First-principles data

Formula	System	Method	Mo height of the precursor above the pristine layer's top heavy atom [Å]
clean Mo(110) surface	MoCl5 adsorbed on a full inhibitor layer of pinacolborane (bound by HBpin → BC6H12O2* + ½ H2; 2.6 per nm²), less one molecule per cell,, 1.54 nm² supercell	r²SCAN+rVV10	-3.2